Y$_2$RhIrZn (space group #44) by r2SCAN => mean Bader basin volume (Y) 15.4 Å³, mean Bader basin volume (Rh) 24.5 Å³, mean Bader basin volume (Ir) 27.5 Å³, mean Bader basin volume (Zn) 16.4 Å³
C7H7BrO (space group P21) by r2SCAN+rVV10 => formation energy -0.15 eV per atom
Ba3AsP2 (space group P-62m) by r2SCAN+rVV10 => volume 34.0 Å³ per atom
HfMo3Mn8 (space group P3m1) by r2SCAN => states at the Fermi level 0.69 per eV per atom
K$_4$Cu$_4$OCl$_{10}$ (space group #15) by r2SCAN => distance to the next valence band of its spin 0.00 eV
Y$_8$GeSb$_5$ (space group #82) by r2SCAN+rVV10 => sizes of spin moments (with spin-orbit coupling, Y) 0.26 μB, net spin moment (with spin-orbit coupling) 4.63 μB per formula unit
Rb$_2$SiSeS$_2$ (space group #12) by HSE06 => calculated least direct gap 3.70 eV, calculated band gap with spin-orbit coupling 3.49 eV
YbSnBr4 (space group P2/m) by HSE06 => calculated least direct gap 2.20 eV, calculated band gap with spin-orbit coupling 1.54 eV, calculated least direct gap with spin-orbit coupling 1.54 eV
Pb$_6$Sb$_2$O$_{13}$ (space group #44) by r2SCAN => energy above hull 0.0 meV/atom, cohesive energy 4.16 eV/atom, density 8.97 g/cm³, formation energy with spin-orbit coupling -1.262 eV/atom
La$_7$Ni$_5$In$_6$Ge$_3$ (space group #174) by r2SCAN => states at the Fermi level per eV per atom of its element (La 5d) 0.69, states at the Fermi level per eV per atom of its element (La 4f) 0.068, states at the Fermi level per eV per atom of its element (Ni 3d) 0.29, states at the Fermi level per eV per atom of its element (In 5s) 0.019, states at the Fermi level per eV per atom of its element (In 5p) 0.38, states at the Fermi level per eV per atom of its element (Ge 4s) 0.009
CeAc$_3$O$_6$ (space group #148) by r2SCAN+U => magnetisation 0.059 T
BaRh$_3$Si$_2$ (space group #191) by r2SCAN => states at the Fermi level 0.25 per eV per atom